| crystal | space group | functional | states at the Fermi level [per eV per atom] |
|---|---|---|---|
| Zr5Rh | P4/mmm | r2SCAN meta-GGA | 1.01 |